First-principles data

[DFT-PBEsol] In3NSb2 (I-4m2): density of states within about 0.4 eV of the Fermi level = 0.301 states/eV per atom
[r2SCAN-L] La3YAg4O4 (No. 107): density of states within about 0.4 eV of the Fermi level = 0.223 states/eV per atom
[DFT-HSE06] CaZn2Sn2 (P4/nmm), neutral Sn-on-Ca antisite, 30-atom cell: density of states within about 0.4 eV of the Fermi level = 0.213 states/eV per atom
[r2SCAN+SOC] BaPtBi3 (No. 1), La_Ba defect, 1-in-6 replacement: density of states within about 0.4 eV of the Fermi level = 0.495 states/eV per atom